Computed values

Q: What does scalar-relativistic LDA give for the Se + Xe system (two neutral atoms in free space) (energies in the center-of-mass system, classical scattering by the repulsive branch of the lowest state identified) (remark: not checked against measurements)?
A: The momentum-transfer cross section (at 100 eV) is 5.29 Å², the momentum-transfer cross section (at 300 eV) is 3.26 Å², the momentum-transfer cross section (at 1000 eV) is 1.78 Å² and the momentum-transfer cross section (at 3000 eV) is 0.929 Å².

Task: estimate the r2SCAN+rVV10 result for a neutral Ga atom on Al's site in clean AlN (10-10) (slab model with a 1.23 nm² lateral cell).
Answer: Bader charge of the Ga atom (in the top atomic layer) 1.55 e, Bader charge of the Ga atom (in the second atomic layer) 1.67 e, Bader charge of the Ga atom (in the third atomic layer) 1.64 e, Bader charge of the Ga atom (in the fourth atomic layer) 1.66 e and Bader charge of the Ga atom (in the sixth atomic layer) 1.66 e

Task: estimate the PBE0-D3(BJ)//ωB97X-D3(BJ) result for the gas-phase dissociation Te(SiMe3)F → TeF + SiMe3 (remark: not checked against measurements).
Answer: bond dissociation energy at 0 K 2.82 eV

Task: estimate the HSE06 + Boltzmann transport with a constant relaxation time result for hexagonal MgCo6Ge6 (magnesium cobalt germanide) (P6/mmm, #191) (r²SCAN geometry) (remark: the same calculation in r2SCAN missed its lab check on Hall coefficients for a constant mean free path; so anisotropic that a polycrystal's value can lie far from the mean).
Answer: ordinary weak-field Hall coefficient at 295 K (negative if electron-like) (field along a) 3.18 ×10⁻¹⁰ m³/C, ordinary weak-field Hall coefficient at 295 K (negative if electron-like) (field along c) -9.12 ×10⁻¹⁰ m³/C and ordinary weak-field Hall coefficient at 295 K (negative if electron-like) (averaged over directions) -0.918 ×10⁻¹⁰ m³/C

Task: estimate the r2SCAN on r2SCAN+rVV10 geometries result for a Hf atom (in HHfI2O; bonded to O and 2 I, and to 2 O of the surface) of the adsorbed product of the step O-HfI3* + H2O → O-HfI2(OH)* + HI (earlier: HfI4 binds at O-H and loses I as HI) on α-cristobalite SiO2(101) surface with 4.9 single silanol groups per nm² (surface coverage 0.61 nm⁻²) (remark: the product may have lower forms).
Answer: Bader charge of Hf (ground state) 2.39 e, Bader charge of Hf (with the core hole, counting its charge) 2.35 e and adsorbate's gain of Bader electrons with the core hole (which overstates the charge transfer) 0.28

Q: What does rev-vdW-DF2 give for a pseudomorphic Ti film on Zr(0001) (remark: the same calculation in r2SCAN+rVV10 missed its lab check on wetting)?
A: The energy per atom to add monolayer 1 from the unstrained bulk metal (negative if it wets) is 0.31 eV, the energy per atom to add monolayer 2 from the unstrained bulk metal is 0.12 eV, the change in surface energy from the first monolayer, against the bulk metal is 0.56 J/m², the binding energy per atom of the first monolayer against free atoms (positive if bound) is 5.07 eV and the energy per atom to bury the first monolayer under the substrate's top layer is -0.18 eV.

Q: What does optB88-vdW//rev-vdW-DF2 give for SiHI* → SiH* + I* on Mo(321) (remark: not checked against measurements)?
A: The reaction energy (each species adsorbed separately) is -1.95 eV.

Q: What does PBE0-D3(BJ)//ωB97X-D3(BJ) give for the loss of Br⁻ from CClBr on gas-phase electron attachment to leave neutral CCl (remark: not checked against measurements)?
A: The thermochemical threshold energy at 0 K is -0.58 eV.

Task: estimate the transition-state theory on HSE06-D3(BJ)//r2SCAN+rVV10 result for the reaction SiH3Cl → SiH3* + Cl* on bare Si0.5Ge0.5(100), with buckled dimers (p(2×2)) (1.22 nm² cell, gas at 10 Pa) (remark: r2SCAN+rVV10 missed its lab check on sticking probabilities; a lower path may exist; no saddle was found; one random arrangement of the alloy).
Answer: log10 of the forward rate per site in s⁻¹, ignoring the reverse reaction (250 °C) 4.5

Task: estimate the r²SCAN result for the Σ3 asymmetric tilt GB in fcc Cu, (22-1) plane of one grain facing (001) of the other, tilt axis [1-10] (remark: this method missed its lab check).
Answer: grain boundary energy 0.639 J/m² and excess volume per area 0.16 Å

Task: estimate the PBE0-D3(BJ)//ωB97X-D3(BJ) result for the gas-phase dissociative ionization e⁻ + nPr → C2H4 + CH3⁺ + 2 e⁻ (parent molecule: propyl radical) (remark: not checked against measurements).
Answer: thermochemical threshold energy at 0 K 11.17 eV

Task: estimate the binary-encounter-Bethe (BEB) theory on Hartree-Fock orbitals with an ωB97M-V threshold result for gaseous SnFBr (name: bromofluorotin) (remark: not checked against measurements).
Answer: electron-impact ionization rate coefficient (Maxwellian electrons, kT = 2 eV) 2.6e-16 m³/s, electron-impact ionization rate coefficient (Maxwellian electrons, kT = 3 eV) 2.1e-15 m³/s, electron-impact ionization rate coefficient (Maxwellian electrons, kT = 5 eV) 1.4e-14 m³/s and electron-impact ionization rate coefficient (Maxwellian electrons, kT = 10 eV) 6.6e-14 m³/s

Q: What does transition-state theory on optB88-vdW//r2SCAN+rVV10 give for the reaction Mo(cht)(CO)3 → C10H7MoO3* + H* (by C-H scission, with the H going to the surface's N; Mo(cht)(CO)3 = tricarbonyl(cycloheptatriene)molybdenum) on TiN (100), bare (lateral cell area 1.16 nm², under 10 Pa of gas) (remark: r2SCAN+rVV10 missed its lab check on sticking probabilities; the adsorbed molecule has a nearly broken bond; with estimated vibrations)?
A: The log10 of the rate constant of the reaction from the adsorbed state in s⁻¹ (250 °C) is -5.2.

Task: estimate the r2SCAN-D4//ωB97X-D3(BJ) result for the pre-reaction complex of the gas-phase insertion RuCl2(CO)3 + SiH2 → Ru(SiH2Cl)Cl(CO)3 (singlet state) (remark: not checked against measurements).
Answer: enthalpy at 298 K relative to the separated reactants -225.1 kJ/mol

Task: estimate the r²SCAN result for one added water molecule (whole or as two hydroxyls) in amorphous In-Ga-Zn oxide (In:Ga:Zn = 3:1:1) (remark: a learned potential made the glass; not checked against measurements, and a related check on crystals missed).
Answer: standard deviation over sites beside voids of the energy as two hydroxyls less that as the whole molecule 0.29 eV

Q: What does r²SCAN give for oxygen vacancy (V_O) in amorphous InGaZnO4 quenched at 270 K/ps (number of atoms: 168, sample index: 8, Fermi level: CBM, reference: ½O2) (remark: a learned potential made the glass; not checked against measurements; corrected for the glass's own relaxation)?
A: The formation energy at the most stable site (charge +2) is 2.14 eV.

Q: What does HSE06-D3(BJ) on r2SCAN+rVV10 geometries give for two-layer GaS in parallel orientation (lower layer AbbA, upper layer BccB) (stacking written from the bottom layer up, anion sites capitalized) (remark: not checked against measurements)?
A: The electrostatic potential step (vacuum above minus below) is -7.0 mV.

Task: estimate the PBEsol on HSE06 geometries result for Al on Si's site in HfSiO4 (I41/amd) (charge +1, spin 1, about C2 symmetry, nucleus: Hf with 8 O at 2.05 to 2.29 Å, 2.19 Å from the atom with the most spin, mean of 2 alike) (remark: a lower, rearranged state exists; not a gapped ground state in this method; the isotropic part lacks core polarization).
Answer: isotropic ¹⁷⁷Hf hyperfine coupling a -5.21 MHz and axial ¹⁷⁷Hf hyperfine coupling b (A∥ = a + 2b) -0.20 MHz

Q: What does r2SCAN+rVV10 give for a single Mo adatom on bare CoSi2(111), ending in a Si-Co-Si trilayer?
A: The distance to the nearest Si atom (at its lowest site) is 2.39 Å, the height above the clean surface's outermost atom (at its lowest site) is 0.79 Å, the Bader charge (at its lowest site) is 0.37 e and the magnitude of its Hirshfeld spin moment (at its lowest site) is 0.00 μB.

Q: What does ωB97X-D3(BJ) give for the gas-phase reaction H2O + cyclo[OSiH2OSiH2OSiH2OSiH2] → HOSiH2OSiH2OSiH2OSiH2OH (second reactant: a molecular model of a siloxane ring of four Si; surface modeled: silica)?
A: The Hirshfeld charge on the Si at the reaction site in the product is 0.49 e.

Task: estimate the PBEsol on r2SCAN+rVV10 geometries result for a periodic (100) heterostructure of rutile-structured TiO2 and HfO2 (period of 5 + 1 cation planes, relaxed to zero stress, P2, referred to the parent rutile axes) (remark: not checked against measurements; the rutile cell can't hold a distortion that may lower it).
Answer: mean Born effective charge of O along a -3.07 e, mean Born effective charge of O along b -3.09 e and mean Born effective charge of O along c -3.63 e

Task: estimate the r2SCAN on r2SCAN+rVV10 geometries result for the reaction P=O + HF → P(F)-OH of one molecule with one P=O bond in borophosphosilicate glass (BPSG) with 3 B and 2 P atoms per 14 Si atoms (Si28B6P4O75 cell) (search over bonds of this kind, lowest result) (remark: barely checked against measurements; the glass is a bond-switching model; probably about 0.2 eV too low, to judge by coupled cluster on molecules).
Answer: transition-state energy (relative to the free gas and the empty glass) 0.14 eV

Q: What does binary-encounter-Bethe (BEB) theory on Hartree-Fock orbitals with an ωB97M-V threshold give for gaseous GaH2(OtBu) (name: (tert-butoxo)dihydridogallium) (remark: not checked against measurements)?
A: The total electron-impact ionization cross section at 10 eV is 0.0242 Å², the total electron-impact ionization cross section at 12 eV is 0.300 Å², the total electron-impact ionization cross section at 15 eV is 1.45 Å², the total electron-impact ionization cross section at 20 eV is 4.78 Å², the total electron-impact ionization cross section at 30 eV is 9.84 Å² and the total electron-impact ionization cross section at 50 eV is 14.3 Å².

Q: What does PBEsol on rescaled r2SCAN geometries give for a suspended 0.62 nm diameter [111]-oriented nanowire of cubic zirconium nitride (Fm-3m, #225) (wire stoichiometry Zr10N10, 20 atoms in the 1D unit cell, temperature 300 K, axial current flow) (remark: not checked against measurements; gapped, so only thermal carriers conduct and the value is very unsure)?
A: The ballistic conductance is 0.459 G₀, the ballistic conductance per cross-sectional area is 0.119 ×10¹⁵ S/m², the ratio to the bulk's ballistic conductance per area is 0.101, the ratio to the bulk's conductivity (at the same constant relaxation time) is 0.0268 and the share of the ballistic conductance in the majority spin channel is 30 %.